| Crystal | Space group | Case | Method | Result |
|---|---|---|---|---|
| SnSi5Ge6 | #8 | uniaxial strain ε = -0.5% along [010] | PBEsol | longest Si–neighbour distance in the first coordination sphere 2.441 Å; ⟨ε_⊥⟩ 0.105 % |
| zirconium platinum silicide (ZrPtSi2) | #31 | under biaxial strain of +1.2% in the (001) plane | PBEsol | longest Si–neighbour distance in the first coordination sphere 2.931 Å; lattice strain perpendicular to the (001) planes -1.051 % |
| MnP-type NiSi | #62 | under biaxial strain of +1.6% in the (001) plane | PBEsol | longest Si–neighbour distance in the first coordination sphere 2.704 Å; lattice strain perpendicular to the (001) planes -1.651 % |
| Ti4GeSi7 | #5 | uniaxial strain ε = -1.2% along [010] | PBEsol | longest Si–neighbour distance in the first coordination sphere 3.202 Å; ⟨ε_⊥⟩ 0.081 % |
| SnSi3C2Ge2 | #8 | under biaxial strain of +1% in the (001) plane | r2SCAN | longest Si–neighbour distance in the first coordination sphere 2.130 Å; lattice strain perpendicular to the (001) planes -0.564 % |
| ZnSiO3 | #12 | uniaxial strain ε = +3% along [010] | PBE | longest Si–neighbour distance in the first coordination sphere 2.022 Å; ⟨ε_⊥⟩ -0.574 % |
| zirconium titanium hafnium silicide (Zr2Ti2Hf3Si5) | #5 | at a pressure of 3 GPa | r2SCAN | longest Si–neighbour distance in the first coordination sphere 3.600 Å; relative volume variation -2.252 % |
| ZrTiGe2Si2 | #22 | under biaxial strain of +1.5% in the (001) plane | PBE | longest Si–neighbour distance in the first coordination sphere 2.987 Å; lattice strain perpendicular to the (001) planes -0.442 % |
| SnGeSi4O12 | C2 | at 4 GPa | PBEsol | longest Si–neighbour distance in the first coordination sphere 1.637 Å; relative volume variation -9.765 % |
| Ge3Si5C4 | Pm | +0.8% biaxial strain in the (100) plane | r2SCAN | longest Si–neighbour distance in the first coordination sphere 2.481 Å; lattice strain perpendicular to the (100) planes -0.657 % |
| hafnium titanium silicide (HfTi3Si4) | #47 | uniaxial strain ε = +1% along [010] | PBEsol | longest Si–neighbour distance in the first coordination sphere 2.907 Å; ⟨ε_⊥⟩ -0.302 % |
| SiO2 | #56 | under biaxial strain of +2% in the (100) plane | r2SCAN | longest Si–neighbour distance in the first coordination sphere 1.623 Å; lattice strain perpendicular to the (100) planes -1.808 % |
| tin silicide (SnSi2) | #8 | uniaxial strain ε = +2.4% along [100] | PBEsol | longest Si–neighbour distance in the first coordination sphere 2.595 Å; ⟨ε_⊥⟩ -0.604 % |
| GeSi2 | #12 | uniaxial strain ε = -1.5% along [100] | PBE | longest Si–neighbour distance in the first coordination sphere 2.428 Å; ⟨ε_⊥⟩ 0.328 % |
| hafnium titanium nickel silicide (HfTi2Ni2Si3) | #6 | under biaxial strain of +3% in the (001) plane | PBEsol | longest Si–neighbour distance in the first coordination sphere 2.766 Å; lattice strain perpendicular to the (001) planes -4.573 % |
| orthorhombic SiSe2 | #72 | under biaxial strain of +0.5% in the (100) plane | r²SCAN+D3(BJ) | longest Si–neighbour distance in the first coordination sphere 2.282 Å; lattice strain perpendicular to the (100) planes -0.338 % |
| SnSiO4 | #65 | under biaxial strain of +2% in the (001) plane | PBEsol | longest Si–neighbour distance in the first coordination sphere 1.860 Å; lattice strain perpendicular to the (001) planes -1.233 % |
| kyanite (Al2SiO5) | - | uniaxial strain ε = +3% along [001] | r2SCAN | longest Si–neighbour distance in the first coordination sphere 1.654 Å; ⟨ε_⊥⟩ -0.666 % |
| HfTiSi4 | Amm2 | - | PBEsol | longest Si–neighbour distance in the first coordination sphere 2.774 Å |
| Pt5PdGe2Si | Amm2 | - | r2SCAN | longest Si–neighbour distance in the first coordination sphere 2.538 Å |
| ScInSi2O7 | #5 | under biaxial strain of +2% in the (010) plane | PBEsol | longest Si–neighbour distance in the first coordination sphere 1.653 Å; lattice strain perpendicular to the (010) planes -2.131 % |
| zirconium titanium silicide (ZrTi3Si4) | #25 | at a pressure of 10 GPa | PBE | longest Si–neighbour distance in the first coordination sphere 2.858 Å; relative volume variation -8.440 % |
| SnSi2O6 | #5 | under biaxial strain of -2.4% in the (010) plane | PBE | longest Si–neighbour distance in the first coordination sphere 1.652 Å; lattice strain perpendicular to the (010) planes 0.821 % |
| B27 TiSi | - | under biaxial strain of -0.8% in the (010) plane | PBEsol | longest Si–neighbour distance in the first coordination sphere 2.718 Å; lattice strain perpendicular to the (010) planes 0.550 % |